Simulation summary

* Mn-doped Si (Fd-3m, 7.7×10²⁰ cm⁻³, 1.56 at.% substitutional Mn), periodic array of neutral dopants, at the undoped r2SCAN lattice, site symmetry -43m, no spin-orbit coupling: r2SCAN (remark: not checked against measurements; the valence band edge is ill-defined) calculated mean position of the second-lowest majority-spin-channel impurity band within the gap with respect to the valence-band top 0.49 eV, calculated second-lowest majority-spin in-gap impurity band bottom above the VBM 0.34 eV, calculated upper band edge of the second-lowest majority-spin defect band in the gap, relative to the valence band top 0.73 eV, occupation of the second majority-spin in-gap impurity band counted up from the lowest 6 %, Mn-projected weight of the second-lowest majority-spin impurity band within the bandgap 27 %, contribution of the neighbors of Mn to the second-lowest majority-spin impurity band in the gap 26 %
* 3C-SiC (F-43m) with O on 3.12% of the Si sites (1.5×10²¹ cm⁻³), periodic array of neutral dopants, at the undoped r2SCAN lattice, site symmetry mm2, no spin-orbit coupling: r2SCAN (remark: not checked against measurements) calculated mean position of the second-lowest majority-spin-channel impurity band within the gap with respect to the valence-band top 0.49 eV, calculated second-lowest majority-spin in-gap impurity band bottom above the VBM 0.38 eV, calculated upper band edge of the second-lowest majority-spin defect band in the gap, relative to the valence band top 0.67 eV, occupation of the second majority-spin in-gap impurity band counted up from the lowest 100 %, O-projected weight of the second-lowest majority-spin impurity band within the bandgap 23 %, contribution of the neighbors of O to the second-lowest majority-spin impurity band in the gap 43 %
* F-43m AlSb containing 5.4×10²⁰ cm⁻³ of O_Sb defects (3.12% of Sb sites), periodic array of neutral dopants, at the undoped r2SCAN+rVV10 lattice, site symmetry 3m, no spin-orbit coupling: LAK on r²SCAN geometries (remark: not checked against measurements) calculated mean position of the second-lowest majority-spin-channel impurity band within the gap with respect to the valence-band top 1.50 eV, calculated second-lowest majority-spin in-gap impurity band bottom above the VBM 1.30 eV, calculated upper band edge of the second-lowest majority-spin defect band in the gap, relative to the valence band top 1.65 eV, occupation of the second majority-spin in-gap impurity band counted up from the lowest 0.0 %, O-projected weight of the second-lowest majority-spin impurity band within the bandgap 4 %, contribution of the neighbors of O to the second-lowest majority-spin impurity band in the gap 28 %